formula, space group, system, experimental value, theory, remark, K0 [GPa]
Mn₂CoPdGe₂, P6̄m2, -, -, MACE-MPA-0 (machine-learned potential), -, 131
GeSSe, P3m1, -, -, rev-vdW-DF2, -, 39
B2 TiRu, Pm3̄m, -, -, optB88-vdW, -, 221
NbMoN₂, P3̄m1, -, -, PET-OMat-S (machine-learned potential), -, 320
bcc Li, -, -, bulk modulus 11.1 GPa (293 K), SevenNet-0 (machine-learned potential), -, 18
CuAu-ordered Ga₂AsSb, P4̄m2, -, -, PET-OMAD-S (machine-learned potential), -, 54
SrO, Fm3̄m, cell parameters taken from BaO, "unstrained SrO (rocksalt, Fm-3m): bulk modulus 88 GPa (adiabatic)", rigid-ion Morse (force field), -, 22
CrTiN2, P4/mmm, -, -, MACE-MPA-0 (machine-learned potential), -, 210
Ni₄Al₃Sn, Im3̄m, -, -, PET-OMat-S (machine-learned potential), -, 149
C15 CaAl2, Fd-3m, -, bulk modulus 47 GPa, PBE, -, 56
CdZnSe₂, P3m1, -, -, PBEsol, -, 56
α-GeS, -, -, bulk modulus 40.7 GPa (alpha-SnS type), LDA, -, 45
Cd2I3Cl, R-3m, -, -, PET-OMAD-S+D3(BJ) (machine-learned potential), -, 22
FePtPdNi, Pmmm, -, -, MACE-MPA-0 (machine-learned potential), -, 193
BiNbAs₂I₂, Imm2, -, -, PET-OMAD-S (machine-learned potential), -, 16
TaTi₃Si₄, Pmmm, -, -, PBEsol, -, 151
anatase-type ZrO2, I41/amd, -, "ZrO2 (ZrO2 type, 7-coordinated, P21/c): bulk modulus 210 GPa", rigid-ion Morse (force field), -, 201
KBa4Sb3O, I4/mcm, -, -, r2SCAN+D3(BJ)-ATM, -, 29
Sn₂Si₃Ge₅, I4̄m2, -, -, MACE-MPA-0 (machine-learned potential), -, 64
AlIn, P4/mmm, -, -, PET-OMat-S (machine-learned potential), doubtful: it relaxed to a cell whose proportions differ from the given one's by over 8%, 48
MnRuNiGe, F-43m, -, -, MACE-MPA-0 (machine-learned potential), -, 203
ScInO₃, Cm, -, -, SevenNet-l3i5 (machine-learned potential), -, 133
beta-InSe, P6₃/mmc, -, InSe (phase not stated): bulk modulus 24 GPa, PBEsol+D3(BJ), -, 34
CaY, Pm3̄m, -, -, MACE-MPA-0 (machine-learned potential), -, 28
Mg2GeSiN4, P21, -, -, PET-OMAD-S (machine-learned potential), -, 162
Cd₂SeTe, P4̄m2, -, -, PBE, -, 40
Au₃TaSe₃S, R3m, -, -, PBE, -, 31
LaPd₂Si₃, P6/mmm, -, -, PET-OMat-S (machine-learned potential), -, 108
GeZr₂O₆, C222, -, -, SevenNet-0 (machine-learned potential), -, 77
SnSi₃Se₈, P4̄, -, -, PET-MAD-S 1.6 (machine-learned potential), -, 23
Hf₄AlC₃, P6₃/mmc, -, -, PET-OMAD-S (machine-learned potential), -, 160
Sn₂Ge₂STe₃, Cm, -, -, PET-MAD-S 1.6 (machine-learned potential), -, 28